Calculated properties

With transition-state theory on rev-vdW-DF2//r²SCAN+rVV10, we obtain for tetraisopropoxohafnium adsorbed on a full inhibitor layer of (dimethylamino)trimethylsilane (bound by SiMe3(NMe2) + H* → SiC3H9* + C2H7N; 2.5 per nm²), less one molecule per cell, on a-HfO₂ with a surface OH coverage of 6.7 per nm² (1.19 nm² cell, gas at 10 Pa) (remark: not checked against measurements; one patch of a glass that a learned potential made; with estimated vibrations) a log10 of the equilibrium fractional coverage by the intact molecule, ignoring reactions (250 °C) of -6.8.

Calculations on tris(cyclopentadienyl)lanthanum adsorbed on a full inhibitor layer of aniline (bound by aniline → C6H6N* + ½ H2; 2.7 per nm²), less one molecule per cell, on clean W(110) (1.48 nm² cell, gas at 10 Pa) with transition-state theory on r²SCAN+rVV10 (remark: not checked against measurements; with estimated vibrations) yield a log10 of the equilibrium fractional coverage by the intact molecule, ignoring reactions (250 °C) of 0.0.

With transition-state theory on optB88-vdW//r²SCAN+rVV10, we obtain for HfCl4 adsorbed on a full inhibitor layer of 3-hexyne (bound by hexyne + H* → C6H11*; 3.1 per nm²), less one molecule per cell, on O-covered TiN(111) (1 ML O in the sites the next N layer would occupy), 1/3 of the O carrying H (1.62 nm² cell, gas at 10 Pa) (remark: not checked against measurements; with estimated vibrations) a log10 of the equilibrium fractional coverage by the intact molecule, ignoring reactions (250 °C) of -6.8.

Calculations on H2 adsorbed on a full inhibitor layer of dichlorodimethylsilane (bound by SiMe2Cl2 + H* → SiC2H6Cl* + HCl; 2.8 per nm²) on a-SiO₂ with a surface OH coverage of 4.1 per nm² (1.45 nm² cell, gas at 10 Pa) with transition-state theory on rev-vdW-DF2//r²SCAN+rVV10 (remark: r2SCAN+rVV10 missed its lab check on layers' densities and losses; one patch of a glass that a learned potential made; the slab has a lower form) yield a log10 of the equilibrium fractional coverage by the intact molecule, ignoring reactions (250 °C) of -7.6.

Calculations on Mo(C6H6)2 adsorbed on clean Cu(111) (0.88 nm² cell, gas at 10 Pa) with transition-state theory on rev-vdW-DF2//r²SCAN+rVV10 (remark: this method missed its lab check on desorption; a structure isn't fully relaxed) yield a log10 of the equilibrium fractional coverage by the intact molecule, ignoring reactions (250 °C) of -4.0.